Calculations on nickelbischofite (NiCl2·6H2O) with r²SCAN+U+rVV10 shifted to the HSE06 gap yield a refractive index n for 589 nm light polarised at 22° to the c axis of 1.57, an index of refraction for b-polarized light (589 nm) of 1.58 and a principal refractive index at 589 nm (11° from a) of 1.65. In experiments on it, the refractive index is 1.57 (at 589 nm, 298 K).
Calculations on C15H16INO3 (space group P21) with r²SCAN+rVV10 shifted to the HSE06 gap yield a principal refractive index at 589 nm (11° from a) of 1.68, an index of refraction for b-polarized light (589 nm) of 1.78 and a refractive index n for 589 nm light polarised at 20° to the c axis of 1.79.
Calculations on FrO10Sr2Ta3 (space group P4/mmm) with r²SCAN shifted to the HSE06 gap yield an ordinary refractive index at 589 nm of 1.99 and an index of refraction for c-polarized light (589 nm) of 2.04.
With r²SCAN shifted to the HSE06 gap, we obtain for FrO8Se2Sm (space group P-3) an ordinary refractive index at 589 nm of 1.63 and an index of refraction for c-polarized light (589 nm) of 1.65.
With r²SCAN+rVV10 shifted to the HSE06 gap, we obtain for K2Pu2S6U (space group C2/m) an index of refraction at 589 nm for light polarized perpendicular to the ab-plane of 2.01, an index of refraction for b-polarized light (589 nm) of 2.45 and a refractive index at 589 nm for light polarized along a of 2.53.
Calculations on B12H12Li2 (space group P2_1/c) with r²SCAN shifted to the HSE06 gap yield a refractive index n for 589 nm light polarised at 25° to the c axis of 1.80, an index of refraction for b-polarized light (589 nm) of 1.82 and a principal refractive index at 589 nm (16° from a) of 1.82.
Calculations on DyPm2Rb3Te6 (space group C2/m) with r²SCAN+rVV10 shifted to the HSE06 gap yield an index of refraction at 589 nm for light polarized perpendicular to the ab-plane of 2.59, an index of refraction for b-polarized light (589 nm) of 2.89 and a refractive index at 589 nm for light polarized along a of 2.89.
With r²SCAN shifted to the HSE06 gap, we obtain for Na3S6Sc2Y (space group C2/m) an index of refraction at 589 nm for light polarized perpendicular to the ab-plane of 2.29, an index of refraction for b-polarized light (589 nm) of 2.47 and a refractive index at 589 nm for light polarized along a of 2.47.
With r²SCAN+rVV10 shifted to the HSE06 gap, we obtain for KH7C3O3 (space group C2/m) a n (λ = 589 nm, E nearly ⊥ bc) of 1.59, an index of refraction for b-polarized light (589 nm) of 1.59 and a refractive index n for 589 nm light polarised at 9° to the c axis of 1.62.
Calculations on Rb2Li2ZrSe4 (space group C2/m) with r²SCAN+rVV10 shifted to the HSE06 gap yield an index of refraction for c-polarized light (589 nm) of 2.61, an index of refraction for b-polarized light (589 nm) of 2.69 and a refractive index along a* (λ = 589 nm) of 2.74.
With r²SCAN+rVV10 shifted to the HSE06 gap, we obtain for Br2Cs2F2Yb (space group I4/mmm) an ordinary refractive index at 589 nm of 1.67 and an index of refraction for c-polarized light (589 nm) of 1.73.
With r²SCAN+rVV10 shifted to the HSE06 gap, we obtain for Cl6LiSbSn (space group P312) an ordinary refractive index at 589 nm of 2.31 and an index of refraction for c-polarized light (589 nm) of 2.33.
Calculations on F4Mn3O2 (space group P-1) with r²SCAN+U shifted to the HSE06 gap yield a refractive index at 589 nm nearly normal to the ac plane of 2.81, a refractive index n for 589 nm light polarised at 41° to the c axis of 2.56 and a principal refractive index at 589 nm (39° from a) of 2.62.
With r²SCAN+rVV10 shifted to the HSE06 gap, we obtain for CH3N5OZn (space group Pbcm) a refractive index at 589 nm for light polarized along a of 1.85, an index of refraction for b-polarized light (589 nm) of 1.85 and an index of refraction for c-polarized light (589 nm) of 1.56.
Calculations on FrScS2 (space group R-3m) with r²SCAN+rVV10 shifted to the HSE06 gap yield an ordinary refractive index at 589 nm of 2.56 and an index of refraction for c-polarized light (589 nm) of 2.46.
Calculations on BiFe2O9Si2 (space group P1) with r²SCAN+U+rVV10 shifted to the HSE06 gap yield a refractive index n for 589 nm light polarised at 17° to the c axis of 2.01, a refractive index at 589 nm in a direction 57° from the b axis of 2.23 and a refractive index at 589 nm in a direction 33° from the b axis of 2.49.